DFT results

formula; system; method; remark; result
amorphous indium gallium oxide with an atomic In:Ga ratio of 1:2; "O atom (bonded to 3 In and 1 Ga; 2.96 Å from the defect) at an O vacancy holding two H (charge 0; as two H on metals; the missing O was bonded to 2 Ga; nearest metals Ga at 1.7 Å, Ga at 1.9 Å, Ga at 2.6 Å, In at 3.4 Å and In at 3.5 Å)"; DFT (r2SCAN); "such values missed their lab check; a learned potential made the glass; includes a lasting rearrangement of the glass"; "quadrupole coupling C_Q of ¹⁷O 1.54 MHz; field-gradient asymmetry η 0.74"
amorphous In-Ga-Zn oxide (In:Ga:Zn = 2:1:3); O atom (bonded to 3 In and 1 Zn at 2.02 to 2.24 Å), defect-free, quenched sample 4; HSE06 on r2SCAN geometries; "such values missed their lab check; a learned potential made the glass"; quadrupole coupling C_Q of ¹⁷O 2.22 MHz
amorphous indium zinc oxide with an atomic In:Zn ratio of 2:1; O atom (bonded to 3 In at 2.04 to 2.17 Å), quenched sample no. 4, free of defects; HSE06 on r2SCAN geometries; "such values missed their lab check; a learned potential made the glass"; quadrupole coupling C_Q of ¹⁷O 4.35 MHz
amorphous 1:4:1 indium-gallium-zinc oxide; "O atom (bonded to 3 Ga; 3.40 Å from the defect) at an O vacancy holding one H (charge -1; as H on metal; the missing O was bonded to 3 Ga and 1 Zn; nearest metals Ga at 1.5 Å, Ga at 1.8 Å, Zn at 2.2 Å, Ga at 2.4 Å and Zn at 3.4 Å)"; HSE06 on r2SCAN geometries; "such values missed their lab check; a learned potential made the glass; it may ionize in a larger cell; metals trap two of the electrons, and in HSE06 such forms are almost never as stable as charge +1"; quadrupole coupling C_Q of ¹⁷O 5.13 MHz
amorphous indium gallium oxide with an atomic In:Ga ratio of 1:5; "O atom (of a hydroxyl; neighbours Ga at 1.99 Å (which has 5 O), Ga at 1.99 Å (4 O), Ga at 2.03 Å (5 O); H at 0.998 Å; 1.0 Å from the defect) at an O vacancy with two H 4.2 and 7.2 Å away (charge +2; as one H on metal and a hydroxyl; the missing O was bonded to 3 Ga; the metals nearest to the vacant site are Ga at 1.9 Å, Ga at 2.2 Å, Ga at 2.3 Å, Ga at 3.0 Å and Ga at 3.0 Å)"; HSE06 on r2SCAN geometries; "such values missed their lab check; a learned potential made the glass"; "quadrupole coupling C_Q of ¹⁷O -4.04 MHz; field-gradient asymmetry η 0.54"
amorphous indium zinc oxide with an atomic In:Zn ratio of 1:2; "O atom (bonded to 2 In and 1 Zn; 3.85 Å from the defect) at an O vacancy holding one H (charge +1; as H on metal; the missing O was bonded to 1 In and 3 Zn; nearest metals Zn at 1.7 Å, In at 1.9 Å, Zn at 2.2 Å, Zn at 2.7 Å and In at 3.3 Å)"; LAK on r2SCAN geometries; "such values missed their lab check; a learned potential made the glass"; quadrupole coupling C_Q of ¹⁷O 4.30 MHz
amorphous indium gallium oxide with an atomic In:Ga ratio of 2:1; O atom (bonded to 2 In and 2 Ga at 1.98 to 2.19 Å), quenched sample no. 4, free of defects; HSE06 on r2SCAN geometries; "such values missed their lab check; a learned potential made the glass"; quadrupole coupling C_Q of ¹⁷O 1.71 MHz
amorphous gallium zinc oxide with an atomic Ga:Zn ratio of 1:1; "O atom (bonded to 2 Ga and 2 Zn; 3.41 Å from the defect) at an O vacancy holding one H (charge -1; as H on metal; the missing O was bonded to 2 Ga and 1 Zn; nearest metals Ga at 1.2 Å, Ga at 1.7 Å, Zn at 2.7 Å, Ga at 3.5 Å and Zn at 3.6 Å)"; HSE06 on r2SCAN geometries; "such values missed their lab check; a learned potential made the glass; metals trap two of the electrons"; quadrupole coupling C_Q of ¹⁷O -2.98 MHz